First-principles data

## ordered Al$_{1.5}$Ga$_{0.5}$O$_{3}$ (No. 148), neutral vacancy on the aluminum sublattice (V$_{\mathrm{Al}}$) (site 1 of 2), 40 atoms per supercell
PBE+D3 results
net spin moment of the cell: 3 μB
largest spin moment on one atom: 0.269 μB

## ReO3-type WO$_{3}$, substitutional nitrogen impurity at the oxygen site (N$_{\mathrm{O}}$), 1-in-24 replacement
PBE0 results
net spin moment of the cell: 1 μB
largest spin moment on one atom: 0.601 μB

## ordered Hf$_{0.25}$Zr$_{0.75}$O$_{2}$ (No. 71), substitutional vanadium impurity at the zirconium site (site 1 of 2), 1-in-6 replacement
GGA-PBEsol results
net spin moment of the cell: 1 μB
largest spin moment on one atom: 0.985 μB

## willemite-II Si$_{3}$N$_{4}$, neutral vacancy on the nitrogen sublattice (V$_{\mathrm{N}}$), 28 atoms per supercell
DFT-LDA results
net spin moment of the cell: 1 μB
largest spin moment on one atom: 0.045 μB

## NbTaO$_{5}$ (No. 6), substitutional hafnium impurity at the tantalum site (Hf$_{\mathrm{Ta}}$), 1-in-4 replacement
GGA-PBE results
remark: doubtful
net spin moment of the cell: 0.219 μB
largest spin moment on one atom: 0.018 μB

## Ga2SeS (P-6m2), Sb substituting for Se, 1 in 8
DFT-LDA results
remark: doubtful
net spin moment of the cell: 0.275 μB
largest spin moment on one atom: 0.061 μB

## AlGaScN$_{3}$ (No. 156), neutral nitrogen self-interstitial (N$_{\mathrm{i}}$), 36 atoms per supercell
r²SCAN results
net spin moment of the cell: 1 μB
largest spin moment on one atom: 0.439 μB

## AlIn$_{5}$P$_{6}$ (No. 6), neutral vacancy on the phosphorus sublattice (V$_{\mathrm{P}}$) (site 6 of 6), 24 atoms per supercell
GGA-PBE results
remark: doubtful
net spin moment of the cell: 0.479 μB
largest spin moment on one atom: 0.053 μB

## AlBNP (No. 156), neutral vacancy on the boron sublattice (V$_{\mathrm{B}}$), 36 atoms per supercell
PBE+D3(BJ) results
remark: doubtful
net spin moment of the cell: 0.262 μB
largest spin moment on one atom: 0.013 μB

## NaReO4 (I41/a), N substituting for O, 6.25% N
GGA-PBEsol results
net spin moment of the cell: 1 μB
largest spin moment on one atom: 0.453 μB

## HgCs$_{2}$F$_{4}$ (No. 139), substitutional oxygen impurity at the fluorine site (O$_{\mathrm{F}}$) (next to 1 Hg), biaxially strained by -1.5% in the ordered crystal's own (001) plane, 1 out of 20
DFT-LDA results
net spin moment of the cell: 1 μB
largest spin moment on one atom: 0.311 μB

## InSi$_{2}$TaO$_{8}$ (No. 119), substitutional titanium impurity at the indium site (Ti$_{\mathrm{In}}$), 1-in-4 replacement
GGA-PBEsol results
net spin moment of the cell: 1 μB
largest spin moment on one atom: 0.928 μB